Computed values

At the GW (G₀W₀@r²SCAN) level, NaCdVO4 [Cmcm] shows a calculated band gap of 5.4 eV.